Computed values

Compound & System & Theory & net restoring force F acting on the recoiling SiCl at 10.32 fs [eV/Å] & net restoring force F acting on the recoiling SiCl at 23.74 fs [eV/Å] & net restoring force F acting on the recoiling SiCl at 36.57 fs [eV/Å] & net restoring force F acting on the recoiling SiCl at 54.17 fs [eV/Å] & net restoring force F acting on the recoiling SiCl at 73.97 fs [eV/Å] & net restoring force F acting on the recoiling SiCl at 98.17 fs [eV/Å] \\
\hline
Si0.5Ge0.5(100)-2×1:H (one per dimer atom) after H→Cl exchange at 1.6 per nm² & recoil ejection of SiCl from the surface, individual trajectory after a 8.05 eV surface-normal kick toward the vacuum on SiCl as a whole, linked to the slab by 3 Si–Ge bonds, its Si located 1.94 Å below the uppermost atom, 1.22 nm² cell at 0 K & r2SCAN molecular dynamics & 3.20 & 4.17 & 2.44 & 1.67 & 1.23 & 0.85 \\